Simulation summary

Formula  Space group  Functional  Remark  Hole effective mass (harmonic mean over directions) [mₑ]
NbTlNa2O4  I-42m, No. 121  r2SCAN meta-GGA  -  1.912
SrCO3  R32  DFT (PBEsol)  doubtful  2.576